Simulation summary

Within r²SCAN on HSE06 geometries, a Zn–N defect pair (ZnSn–NO) in rutile tin dioxide in P4_2/mnm (charge 0, spin 1/2, about C1 symmetry, nucleus: O with 1 N at 1.34 Å, 1 Zn at 2.15 Å and 1 Sn at 2.27 Å, part of the defect, 1.34 Å from the atom with the most spin) (remark: the sign means little, as η is near 1) is found to have a nuclear quadrupole coupling constant of ¹⁷O of -11.9 MHz.
A Zn–Fe defect pair (ZnGa–FeGa) in monoclinic gallium oxide (most stable geometry for each charge state) was studied in hybrid DFT (HSE06) (remark: the spin is unsure; the supercell may bias an open shell's anisotropy; not checked against measurements), where its defect level E(+1/0) − Ev, hydrostatic strain with ΔV/V₀ = -1.5% equals 0.692 eV, its defect level E(+1/0) − Ev, hydrostatic strain with ΔV/V₀ = +1.5% equals 0.614 eV, its (+1/0) charge transition level above the VBM at -2% biaxial strain in the (001) plane equals 0.753 eV, its (+1/0) charge transition level above the VBM at +2% biaxial strain in the (001) plane equals 0.464 eV, its ε(+1/0) − E_VBM under [100] uniaxial stress at -1% strain equals 0.674 eV and its ε(+1/0) − E_VBM under [100] uniaxial stress at +1% strain equals 0.617 eV.
The band of the O-H stretch of OH bonded to Si (2 modes per cell) at the reacting site before the step O-H* + O-Ru(C5H5)* → (O)2Ru* + CpH (earlier: RuCp2 binds at O-H and loses Cp as CpH) on OH-terminated amorphous SiO2 (4.1 OH nm⁻²) (slab model with a cell area of 1.5 nm²) was studied in rev-vdW-DF2 (remark: not checked against measurements; one small patch, and a learned potential made the glass), where its out-of-plane IR intensity per cell equals 40 km/mol.
an isolated Ga adatom on the bare AlN(10-10) surface was studied in rev-vdW-DF2 (remark: the same calculation in r2SCAN+rVV10 missed its lab check on metal adatoms), where its E_ads (vs. isolated atom, negative = bound) equals -2.160 eV.
Zr on Al's site next to interstitial H in alpha-Al2O3 in R-3c (charge +1, spin 1/2, about C1 symmetry, nucleus: Al with 6 O at 1.83 to 2.04 Å, 3.36 Å from the atom with the most spin) was studied in hybrid DFT (HSE06) (remark: this charge is never the stable one; the isotropic part lacks core polarization), where its smallest-magnitude principal component of A(²⁷Al) equals 6.90 MHz, its intermediate-magnitude principal component of A(²⁷Al) equals 7.06 MHz and its ²⁷Al principal hyperfine constant Aii (largest in magnitude) equals 11.3 MHz.
B on C's site next to Mg on Si's site in 4H-SiC in P63mc (on the quasi-cubic site of C and the quasi-cubic site of Si, net spin 1 μB at charge -2 and 0 μB at charge -3) was studied in HISS (remark: the pair isn't bound at some charges; such values missed their lab check), where its E_opt (vertical), electron photoionization to the conduction band from charge -3 equals 0.60 eV and its vertical transition energy for radiative hole capture, initial charge state -3 equals 3.08 eV.
An O atom (bonded to 1 Ga and 3 Zn; 3.79 Å from the defect) at an O vacancy (charge +2; the missing O was bonded to 4 Zn; nearest metals Zn at 1.9 Å, Zn at 2.0 Å, Zn at 2.3 Å, Zn at 2.4 Å and Ga at 2.9 Å) in Ga-Zn-O in the amorphous phase (Ga:Zn at. ratio 1:5) was studied in DFT (r2SCAN) (remark: such values missed their lab check; a learned potential made the glass), where its oxygen-17 quadrupolar coupling C_Q equals -2.69 MHz and its electric-field-gradient (EFG) asymmetry η equals 0.46.
Within r²SCAN+rVV10, the reaction H2O(g) → O(surface) + H2(g) on restructured form of adsorbate-free C54-TiSi2(001) after adsorbing 15.3 O per nm² (in-plane supercell area: 1.57 nm2) (remark: not checked against measurements; a rebuilt layer, which a real surface needn't reach) is found to have a mean reaction energy between zero coverage and this coverage of -1.83 eV.
Within rev-vdW-DF2//r²SCAN+rVV10, MeSH adsorbed on bare monoclinic HfO2(-111) (coverage 0.76 per nm², reacted: split into CH3S (on Hf) and H (on O), 1 S-H bond opened) (remark: not checked against measurements; other products may be lower) is found to have a reaction energy for chemisorption from the gas, with reaction at the surface (negative = exothermic) of -1.37 eV.
1.56 at.% Zn-substituted Si (Fd-3m, impurity density 7.7×10²⁰ cm⁻³) (periodically repeated neutral dopants, lattice constants fixed at the undoped r2SCAN values, no SOC) was studied in DFT (r2SCAN) (remark: not checked against measurements), where its EV − EF (undoped host with the same number of holes in jellium) equals 0.394 eV.
Within r²SCAN+rVV10, zinc blende AlN with Be on 16.7% of the cation sites and Zr on 16.7% of the cation sites (stress-free, one quasi-random Al32Be8Zr8N48 cell) (remark: not checked against measurements) is found to have a lattice parameter a of 4.413 Å.
Within HSE06 (partly with r²SCAN force constants) + T-matrix and Boltzmann transport, Mn on Zn's site in ZnInGaO4 in R3m (ordered model, charge +1, 4 unpaired electrons, no free-carrier scattering, 1e20 defects/cm³) (remark: the same calculation in r2SCAN missed its lab check on dopants that give free carriers; the defect's scattering is probably a little low; leaves out scattering by the defect's spin or reorientation; the real, disordered material conducts heat much less well) is found to have an average inverse relaxation time for phonon-defect scattering at 0.5 THz of 0.011 ns⁻¹, an average inverse relaxation time for phonon-defect scattering at 1 THz of 0.18 ns⁻¹, an average inverse relaxation time for phonon-defect scattering at 1.5 THz of 1.1 ns⁻¹, an average inverse relaxation time for phonon-defect scattering at 2 THz of 3.0 ns⁻¹, an average inverse relaxation time for phonon-defect scattering at 3 THz of 48 ns⁻¹ and an average inverse relaxation time for phonon-defect scattering at 4 THz of 33 ns⁻¹.
A Zn atom (bonded to 4 O at 1.90 to 2.17 Å) in amorphous In-Ga-Zn-O (In:Ga:Zn = 1:2:1) (undefected host, quenched structure no. 7) was studied in LAK on r²SCAN geometries (remark: such values missed their lab check; a learned potential made the glass), where its ⁶⁷Zn quadrupole coupling C_Q (eQV_zz/h) equals 28.5 MHz.
Ag at the Σ9 symmetric tilt GB in fcc Rh with boundary plane (221) and tilt axis [1-10] (1.15 at/nm² of solute) was studied in DFT (r2SCAN) (remark: this method missed its lab check), where its most negative segregation energy among the sites, from the most stable site in bulk Rh (negative = attractive) equals -0.35 eV.
Within HSE06 ΔSCF on r²SCAN+rVV10 geometries, a surface Ga atom (bonded to 3 N, and to C of the adsorbate; 0.1 Å above the adsorbate-free surface's top heavy atom) beside intact adsorbed CO on pristine GaN(10-10) (areal coverage of 1.01 per square nanometer) (remark: its lab check passed, but had no case like this; its calibration, in a metal, may not carry over) is found to have an EB(Ga 2p3/2) (adsorbate-free surface E_vac = 0, calibrated to one experimental line) of 1121.95 eV.
Within optB88-vdW//rev-vdW-DF2, the reaction CH4* → CH3* + H* on Si-terminated tetragonal MoSi2(112) precovered with 6.5 CH3 per nm² (periodic surface cell of 1.24 square nanometres) (remark: not checked against measurements; the surface itself rearranges; the layer rearranges into a higher form than its reference, and a lower one may exist; an adsorbed state may be short-lived; the layer has a lower arrangement that the search missed; may include a further rebuilding of the surface) is found to have a ΔrE for separately adsorbed species of 0.79 eV.